Calculated properties

Calculations on a Mo atom (in Cl4Mo; bonded to 4 Cl, and to O of the surface) of the adsorbed product of the step O-H* + MoCl5 → O-MoCl4* + HCl on hydroxylated α-Al$_2$O$_3$(0001) slab carrying 15.3 bridging OH groups per square nanometer of surface (θ = 0.73 nm⁻²) with r²SCAN ΔSCF on r²SCAN+rVV10 geometries (remark: its lab check passed, but had no case like this; its calibration, in a metal, may not carry over; the product may have lower forms; less sure, as electrons probably drifted into a level that the hole pulls down; about the mean of a spin-split line; functionals disagree widely; less sure for a transition metal in a compound) yield an E$_B$(Mo 3d5/2) (adsorbate-free surface E$_{vac}$ = 0, calibrated to one experimental line) of 235.99 eV.
With PBEsol ΔSCF on r²SCAN+rVV10 geometries, we obtain for a C atom (bonded to 3 H and Al; one of 2 alike) of intact adsorbed AlMe2Cl on Si(100)-(2×1), with one OH and one H on each dimer, and every OH on the same side of the row (coverage 0.85 per nm²) (remark: not checked against measurements) a chemical shift of the carbon 1s binding energy relative to carbon bound to 3 H and Al in vapour-phase dimethylaluminium chloride of -2.05 eV.
With transition-state theory on optB88-vdW//r²SCAN+rVV10, we obtain for the reaction [C2H5O]* + MoO2Cl2 → Cl* + [C2H5O]MoO2Cl at a full inhibitor layer of ethanol (bound by EtOH → C2H5O* + ½ H2; 4.7 per nm²) on clean Cu(111) (A = 1.48 nm², P = 10 Pa) (remark: not checked against measurements; a higher saddle may lie on the way; with estimated vibrations) a log10(net TOF / s⁻¹) at 250 °C, without competing reactions of 4.2, a log10(net TOF / s⁻¹) at 400 °C, without competing reactions of 4.2 and a log10(net TOF / s⁻¹) at 550 °C, without competing reactions of 4.1.
With transition-state theory on optB88-vdW//r²SCAN+rVV10, we obtain for the reaction O-H* + RuCp2 → O-Ru(C5H5)* + CpH (RuCp2 = bis(cyclopentadienyl)ruthenium) on β-Si3N4(0001) with 6.0 OH and 6.0 NH per nm² (1.50 nm² cell, gas at 10 Pa) (remark: r2SCAN+rVV10 missed its lab check on sticking probabilities; the slab has a lower form) an Arrhenius parameter E$_a$ for the rate constant from the adsorbed state at 250 °C of 1.63 eV, a log10 of the first-order rate constant for reaction of the adsorbed species, in s⁻¹, at 250 °C of -3.1, a log k$_b$ (base 10, backward reaction, s⁻¹) at 250 °C of 7.5 and a decadic logarithm of the reaction probability per incident molecule at 250 °C of -15.5.
With r²SCAN-D4//PBE0-D3(BJ), we obtain for the gas-phase reaction SbCl3(PH3) → SbCl3 + PH3 (remark: not checked against measurements; a ligand is only loosely held) a bond dissociation energy at 298 K (as an enthalpy) of 15.1 kJ/mol.
With HSE06, we obtain for chlorine at the arsenic position in zincblende GaAs (net charge +2 e) (remark: rough, as a distortion around the defect is nearly unstable) a harmonic chlorine–gallium stretch constant for the 4 closest gallium atoms of -0.7 eV/Å².
Calculations on a free-standing (001) slab of polar orthorhombic (Pca21) Hf$_{0.5}$Zr$_{0.5}$O$_2$ with 4 cation layers (alternately stacked Hf and Zr planes, polar direction parallel to c, bare faces designated by the polarization of the bulk-truncated slab) with HSE06 on r²SCAN+rVV10 geometries (remark: not checked against measurements; the film left that phase as it relaxed, and what it became depends on the search) yield a surface excess energy per unit area relative to the parent crystal, averaged over both sides of 1.357 J m-2, a total energy relative to the bulk m-phase (P21/c) of 627.0 meV per cation and a vacuum level difference between the polar faces (positive minus negative) of 0.00 eV.
Calculations on InH(NH$_2$)⁻(g) → InH⁻(g) + NH$_2$(g) with ωB97M-V//ωB97X-D3(BJ) (remark: not checked against measurements; a structure keeps a stray imaginary mode) yield an E$_{diss}$ at 0 K of 2.92 eV.